Computed values

compound, system, method, remark, min. Ru-Al bond distance [Å], largest bonded Ru–Al distance [Å], minimum Ru–Ru bond length [Å], longest Ru–Ru bond [Å], Ru–O(ads) bond length [Å], Ru–Ru bond length to the adsorbate [Å]
pristine RuAl (110) facet, "surface Ru atom (bonded to 6 Al and 4 Ru, and to 2 O and Ru of the adsorbate; 0.1 Å above the adsorbate-free surface's top heavy atom; one of 2 alike) beside intact adsorbed RuO4, surface coverage 1.00 nm⁻²", r2SCAN+rVV10, "partly dissociated, with a bond stretched by over 18%; at best metastable, as a reacted form is lower", 2.58, 2.78, 2.93, 3.06, 2.11, 2.62